DFT results

Within optB88-vdW//r²SCAN+rVV10, the reaction MoO2Br2 → MoO2Br* + Br* at a full inhibitor layer of bis(dimethylamino)dimethylsilane (bound by SiMe2(NMe2)2 + H* → SiC4H12N* + C2H7N; 1.8 per nm²), less one molecule per cell, on amorphous Al2O3 with 7.2 OH/nm² (1.11 nm² cell) (remark: not checked against measurements; one patch of a glass that a learned potential made; the slab has a lower form) is found to have an ETS − E(separated reactants) of -0.10 eV, a transition-state energy relative to the adsorbed state of 1.38 eV, a shift of the transition-state energy by the inhibitor, inhibited less uninhibited surface, each at its best site of 0.26 eV and an E(adsorbed products) − E(separated reactants) of -0.96 eV.